| compound | symmetry | system | theory | result |
|---|---|---|---|---|
| trigonal Pb2Si6CGe7 | P3m1 | under 1 GPa pressure | vdW-DF-cx | density of electronic states g(E) within roughly 0.4 eV on either side of the Fermi level 0.208 states/eV per atom |
| orthorhombic AlB5As6 | Amm2 | - | PBE+D3(BJ) | hole effective mass mh* harmonically averaged over directions 0.472 m₀ |